{"formula": "trigonal BaSbAsO6", "sg": "P-31m, trigonal", "xc": "DFT (r2SCAN)", "cell volume per atom [Å³/atom]": 14.7}
{"formula": "monoclinic Sc2ZrNiCu2Ga3", "sg": "Cm, monoclinic", "xc": "DFT (r2SCAN)", "cell volume per atom [Å³/atom]": 15.9}